{"formula": "In-Ga-O in the amorphous phase (In:Ga at. ratio 1:2)", "case": "O atom (neighbours Ga at 1.82 Å (which has 5 O), Ga at 1.89 Å (5 O), Ga at 2.04 Å (5 O)), defect-free, quenched sample 3", "xc": "r²SCAN ΔSCF", "remark": "not checked against measurements; a learned potential made the glass", "O 1s core-level shift (CLS) from the mean O binding energy in the pristine film [eV]": -0.18}